DFT results

Formula & System & Functional & Result \\
\hline
polar orthorhombic (Pca21) HfO2 & (001) film at -2% biaxial strain, uniform polarization reversal through the tetragonal structure & r2SCAN+rVV10 & V/N_cation at the transition state 32.23 Å^3; calculated band gap Eg (at the transition state) 5.17 eV \\
polar orthorhombic (Pca21) Hf0.5Zr0.5O2 with Co on 3.12% of the cation sites and compensating vacancies on 1.56% of the O sites & stress-free, one quasi-random Zr16Hf15CoO63 cell, uniform polarization reversal through the tetragonal structure & r2SCAN+rVV10 & V/N_cation at the transition state 33.49 Å^3; calculated band gap Eg (at the transition state) 2.30 eV \\
Lu-doped polar orthorhombic Hf0.5Zr0.5O2 (Pca2₁) with Lu on 12.5% of cation sites and charge-compensating vacancies on 3.12% of O sites & no applied stress, one SQS realization with cell contents Hf14Zr14Lu4O62 & r2SCAN+rVV10 & volume/cation 33.95 Å^3; avg. polar displacement of anions vs. ideal fluorite lattice sites 0.234 angstrom \\
Sr-doped polar orthorhombic HfO2 (Pca2₁) with Sr on 3.12% of cation sites and charge-compensating vacancies on 1.56% of O sites & on a (001) polar-phase template at -1% epitaxial strain, in its own energetically favored orientation, one Hf31SrO63 quasirandom configuration & r2SCAN+rVV10 & volume/cation 32.90 Å^3; average in-plane stress (positive = tensile, negative = compressive) -4.8 GPa \\
wurtzite GaN alloyed with La at 16.7% of the cation sites & (0001) thin film under -3% biaxial strain, one quasirandom Ga40La8N48 supercell & r2SCAN+rVV10 & volume/cation 24.37 Å^3; c/a axial ratio 1.696; average internal structural parameter u 0.3705; average in-plane stress (positive = tensile, negative = compressive) -10.2 GPa \\
polar orthorhombic (Pca21) ZrO2 with Ba on 3.12% of the cation sites and compensating vacancies on 1.56% of the O sites & (111) film at -3% biaxial strain, one quasi-random Zr31BaO63 cell & r2SCAN+rVV10 & volume/cation 32.98 Å^3; avg. polar displacement of anions vs. ideal fluorite lattice sites 0.319 angstrom; average in-plane stress (positive = tensile, negative = compressive) -12.5 GPa \\
cation-codoped polar orthorhombic HfO2 containing Y (6.25% of cation sites) and Ta (6.25% of cation sites) & σ = 0, Hf28Y2Ta2O64 SQS (one configuration), homogeneous P reversal through P4_2/nmc & r2SCAN+rVV10 & V/N_cation at the transition state 33.38 Å^3; calculated band gap Eg (at the transition state) 4.39 eV \\
wurtzite AlN alloyed with Y at 16.7% of the cation sites & film orientation (0001), +1% biaxial strain, single quasi-random Al40Y8N48 supercell, lowest unconstrained path located for switching 48 formula units & r2SCAN+rVV10 & V/N_cation at the transition state 23.34 Å^3; transition-state c/a ratio 1.561; calculated band gap Eg (at the transition state) 3.37 eV \\